First-principles data

With r2SCAN+rVV10//rev-vdW-DF2, we obtain for atomic I adsorbed on Ru(0001) precovered with 1.3 cod per nm² (1.59 nm² cell, cod: 1,5-cyclooctadiene) (remark: the same calculation in rev-vdW-DF2 missed its lab check on clean surfaces; the clean surface's cell may differ in width) a change in adsorption energy from the clean surface (positive if weaker) of 0.07 eV. With r2SCAN+rVV10//rev-vdW-DF2, we obtain for the HCOO adsorbate on Mo(321) precovered with acetylacetonate (acac) at an areal density of 1.8 nm⁻² (1.67 nm² cell, acac: acetylacetonate) (remark: the same calculation in rev-vdW-DF2 missed its lab check on clean surfaces; the layer has a lower arrangement that the search missed; the clean surface's cell may differ in width) a change in adsorption energy from the clean surface (positive if weaker) of -0.12 eV.